Simulation summary

When the radium bismuth iridium oxide Ra2BiIrO6 [Fm-3m, #225] is calculated with r2SCAN meta-GGA, the plasma frequency is 0.95 eV, the v_F,rms is 1.41 ×10⁵ m/s, the ρλ is 85.6 ×10⁻¹⁶ Ω m² and the transport spin polarization is -100 %.

When intermetallic Ba2AgGa [R3m, #160] is calculated with r²SCAN+rVV10, the plasma frequency is 2.33 eV, the v_F,rms is 4.13 ×10⁵ m/s, the ρλ is 40.6 ×10⁻¹⁶ Ω m², the smallest intraband plasma frequency is 2.05 eV, the ħω_p (max) is 2.46 eV and the resistivity–mean free path product along the best axis is 37.8 ×10⁻¹⁶ Ω m².

We ran r2SCAN meta-GGA on intermetallic VFeCoNi [Pmmm, #47] and found that its plasma frequency is 4.03 eV, its v_F,rms is 4.05 ×10⁵ m/s, its ρλ is 13.8 ×10⁻¹⁶ Ω m², its smallest intraband plasma frequency is 3.70 eV, its ħω_p (max) is 4.42 eV and its resistivity–mean free path product along the best axis is 10.8 ×10⁻¹⁶ Ω m².

We ran r2SCAN meta-GGA on the scandium molybdenum rhodium boride Sc2MoRh5B2 [P4/mbm, #127] and found that its plasma frequency is 3.62 eV, its v_F,rms is 3.31 ×10⁵ m/s, its ρλ is 13.3 ×10⁻¹⁶ Ω m², its smallest intraband plasma frequency is 2.08 eV, its ħω_p (max) is 5.54 eV and its resistivity–mean free path product along the best axis is 6.11 ×10⁻¹⁶ Ω m².

When the erbium nickel phosphide Er2Ni12P7 [P-6, #174] is calculated with r2SCAN meta-GGA, the plasma frequency is 1.91 eV, the v_F,rms is 1.87 ×10⁵ m/s, the ρλ is 28.6 ×10⁻¹⁶ Ω m², the smallest intraband plasma frequency is 1.18 eV, the ħω_p (max) is 2.85 eV and the resistivity–mean free path product along the best axis is 14.0 ×10⁻¹⁶ Ω m².

When intermetallic Ni5Ir2Ga [Fmmm, #69] is calculated with r2SCAN meta-GGA, the plasma frequency is 4.36 eV, the v_F,rms is 2.87 ×10⁵ m/s, the ρλ is 9.16 ×10⁻¹⁶ Ω m², the smallest intraband plasma frequency is 4.03 eV, the ħω_p (max) is 4.74 eV and the resistivity–mean free path product along the best axis is 7.88 ×10⁻¹⁶ Ω m².

When intermetallic Ba3Au4In7 [C2/m, #12] is calculated with r2SCAN meta-GGA, the plasma frequency is 3.30 eV, the v_F,rms is 4.45 ×10⁵ m/s, the ρλ is 23.5 ×10⁻¹⁶ Ω m², the smallest intraband plasma frequency is 2.71 eV, the ħω_p (max) is 3.70 eV and the resistivity–mean free path product along the best axis is 19.6 ×10⁻¹⁶ Ω m².

When intermetallic LaAg8Al4 [I4/mmm, #139] is calculated with r2SCAN meta-GGA, the plasma frequency is 4.52 eV, the v_F,rms is 6.28 ×10⁵ m/s, the ρλ is 16.2 ×10⁻¹⁶ Ω m², the smallest intraband plasma frequency is 4.38 eV, the ħω_p (max) is 4.80 eV and the resistivity–mean free path product along the best axis is 14.2 ×10⁻¹⁶ Ω m².

When the calcium platinum antimonide Ca2Pt2Sb [C2/c, #15] is calculated with r2SCAN meta-GGA, the plasma frequency is 2.98 eV, the v_F,rms is 4.43 ×10⁵ m/s, the ρλ is 26.3 ×10⁻¹⁶ Ω m², the smallest intraband plasma frequency is 1.86 eV, the ħω_p (max) is 4.08 eV and the resistivity–mean free path product along the best axis is 15.1 ×10⁻¹⁶ Ω m².

We ran r2SCAN meta-GGA on intermetallic Mg3In2Sn [Cmmm, #65] and found that its plasma frequency is 8.19 eV, its v_F,rms is 12.8 ×10⁵ m/s, its ρλ is 9.80 ×10⁻¹⁶ Ω m², its smallest intraband plasma frequency is 7.80 eV, its ħω_p (max) is 8.76 eV and its resistivity–mean free path product along the best axis is 9.05 ×10⁻¹⁶ Ω m².

We ran r2SCAN meta-GGA on the calcium copper fluoride CaCuF6 [R-3m, #166] and found that its plasma frequency is 2.00 eV, its v_F,rms is 2.87 ×10⁵ m/s, its ρλ is 35.8 ×10⁻¹⁶ Ω m², its smallest intraband plasma frequency is 1.69 eV, its ħω_p (max) is 2.51 eV and its resistivity–mean free path product along the best axis is 24.2 ×10⁻¹⁶ Ω m².

When HfTi2Co4As4 [Pm] is calculated with r2SCAN meta-GGA, the plasma frequency is 1.08 eV, the v_F,rms is 1.29 ×10⁵ m/s, the ρλ is 59.2 ×10⁻¹⁶ Ω m², the smallest intraband plasma frequency is 0.80 eV, the ħω_p (max) is 1.28 eV and the resistivity–mean free path product along the best axis is 46.0 ×10⁻¹⁶ Ω m².